Simulation summary

According to PET-OMat-S (machine-learned potential), Ta3Ti2Ru7 in P-3m1 has a volume of 15.9 Å³ per atom.